Calculated properties

Task: estimate the r2SCAN+rVV10 with HSE06 band edges result for Ag(111) on top of SrO(001).
Answer: n-type SBH 2.66 eV

Task: estimate the r2SCAN result for Sn on InGaP2(001).
Answer: areal energy density of the interface 0.392 J m-2

Q: What does r2SCAN give for In2Sc5Si (space group I4/mcm)?
A: The modulus of elasticity in shear is 37 GPa and the Young's modulus of elasticity is 95 GPa.

Task: estimate the r2SCAN+rVV10 result for a SrNb2O6(011)/TaON(111) stack.
Answer: ideal work of separation (W_sep) 0.835 J m-2, shortest interatomic distance across the interface 1.97 angstrom and interface dipole -1.77 eV

Q: What does r2SCAN+rVV10 with HSE06 band edges give for an YPt3(110) contact on ZnSe(110) (remark: this method failed a lab check: a barrier's change between two metals on one substrate)?
A: The n-type SBH is 1.06 eV and the p-type SBH is 1.28 eV.

Task: estimate the r2SCAN+rVV10 with HSE06 band edges result for a bilayer with CaFI on top of ZrSeS.
Answer: conduction band offset Ec(CaFI) − Ec(ZrSeS) 3.11 eV

Task: estimate the r2SCAN result for the SiGe(100)/Co2Si interface.
Answer: areal energy density of the interface 0.993 J m-2

Q: What does r2SCAN with HSE06 band edges give for TiN on AlP(001) (remark: this method failed a lab check: a barrier's change between two contacts on one III–V crystal; this method failed a lab check: a barrier's change between two nitrides or other such compounds on Si or Ge)?
A: The n-type SBH is 0.836 eV and the p-type SBH is 1.42 eV.

Task: estimate the r2SCAN+rVV10 with HSE06 band edges result for a CrB4(001) contact on Ag2ZnSiO4(010) (remark: this method failed a lab check: a barrier's change between two metals on one substrate).
Answer: n-type SBH 0.380 eV and p-type SBH 1.80 eV

Task: estimate the r2SCAN+rVV10 result for a bilayer with Mg(OH)2 on top of MoSTe.
Answer: interlayer binding energy 15.0 meV/Å², interlayer distance 2.73 angstrom and interface dipole -0.149 eV

Task: estimate the r2SCAN+rVV10 with HSE06 band edges result for a TiAl(101) contact on monoclinic HfZrO4(10-2) [ferroelectric hafnia (210)] (remark: this method failed a lab check: a barrier's change between two metals on one substrate).
Answer: n-type SBH 1.24 eV and p-type SBH 4.48 eV

Q: What does r2SCAN+rVV10 give for a PtSi(011)/PdSi(011) stack?
A: The ideal work of separation (W_sep) is 2.90 J m-2, the shortest interatomic distance across the interface is 2.43 angstrom and the work function difference (PtSi minus PdSi) is 0.167 eV.